reaction CCCC* → 2 C2* on Al-terminated γ-TiAl(110) by optB88-vdW//rev-vdW-DF2 (remark: the same calculation in rev-vdW-DF2 missed its lab check) -> energy barrier for the surface reaction from the adsorbed initial state 0.70 eV
amorphous Si3N4 with surface densities of 4.3 NH2 and 4.3 NH per nm², reaction N-H* + MoOF4 → N-MoOF3* + HF at a full inhibitor layer of acetic acid (bound by AcOH + NH2* → C2H3O2* + NH3; 4.3 per nm²), cell footprint 1.16 nm² by optB88-vdW//r2SCAN+rVV10 (remark: not checked against measurements; a structure isn't fully relaxed; from a constrained structure, not a true saddle; its edge-sharing tetrahedra may be unusually reactive; one patch of a glass that a learned potential made; the slab has a lower form) -> E_TS − E(separated reactants) 0.07 eV, E_TS − E_IS, with the adsorbed state as initial state (IS) 1.36 eV, transition-state energy difference between the inhibited and uninhibited surfaces (inhibited − uninhibited, each at its best site) 0.81 eV
glassy InGaZnO4, O atom (bonded to 1 In, 1 Ga and 2 Zn at 1.97 to 2.21 Å), pristine, quenched model 6 by r2SCAN with semicore states (remark: such values missed their lab check; a learned potential made the glass) -> oxygen-17 quadrupolar coupling C_Q 1.45 MHz
CsCl-type RuAl Σ3 (112)[1-10] symmetric tilt boundary with P replacing Al, with 1.15 solute atoms per square nanometre by r2SCAN + Landauer transport (remark: this method missed its lab check on pure metals' clean boundaries; the solute hardly binds there; the solute's site lies off the boundary plane; may not be converged) -> solute contribution to the specific grain boundary resistance 0.002 fΩ m², RA product 0.657 fΩ m², 1 − T̄ (T̄ = mean electron transmission probability) 47.2 %, area-normalized Landauer conductance 0.7185 ×10¹⁵ S/m²